DFT results

r²SCAN+rVV10 gives a-Si0.92Zr0.08OxNy (N/(N+O) = 0.4) (remark: a learned potential made the glass) a density of 2.889 g/cm3, an elastic modulus of 136 GPa, a mean coordination of the cations of 4.11, an average nearest-neighbor bond length of 1.726 Å and a formation energy per atom of -2.14 eV atom⁻¹.
r²SCAN with HSE06's shift gives a-Al2O3-K2O-SiO2 (30.5 mol% SiO2 and 22 mol% K2O, balance Al2O3) (remark: a learned potential made the glass) a computed Tauc gap of 5.44 eV and a refractive index at 633 nm of 1.532.
r²SCAN with HSE06's shift predicts that a-Ge44Se33Si23 (remark: a learned potential made the glass; this method failed a lab check: Tauc gap, between like materials) has a computed Tauc gap of 0.892 eV.
r²SCAN with HSE06's shift gives a-Ge38Te62 (remark: a learned potential made the glass) a refractive index at 1550 nm of 4.468.
r²SCAN with HSE06's shift predicts that a-Si0.64N0.18C0.1H0.08 (2.535 g/cc) (remark: a learned potential made the glass; this method failed a lab check: refractive index) has a refractive index at 633 nm of 3.407.
r²SCAN+rVV10 predicts that a-B2O3-MgO-SiO2-P2O5 (29 mol% SiO2, 28.3 mol% B2O3 and 9.7 mol% P2O5, balance MgO) (remark: a learned potential made the glass) has a density of 2.388 g/cm3, an elastic modulus of 61.6 GPa, a mean coordination of the cations of 3.82, an average nearest-neighbor bond length of 1.642 Å and a formation energy per atom of -2.70 eV atom⁻¹.
r²SCAN with HSE06's shift gives a-Zr0.81Hf0.14Si0.05O2 (remark: a learned potential made the glass) a computed Tauc gap of 5.02 eV and a refractive index at 633 nm of 2.180.
r²SCAN with HSE06's shift gives amorphous Nb2O5/Al2O3-doped TeO2 (9.9 mol% Nb2O5 and 6.4 mol% Al2O3) (remark: a learned potential made the glass) a computed Tauc gap of 3.75 eV and a refractive index at 633 nm of 2.115.